formula & case & theory & remark & E_bind vs. free atom (> 0 if bound) [eV] \\
\hline
a single Al adatom on hydroxylated monoclinic HfO2(-111), with 2.3 terminal OH and 2.3 bridging OH per nm² & unreacted with the surface & DFT-PBEsol & the same calculation in r2SCAN+rVV10 missed its lab check & 2.31 \\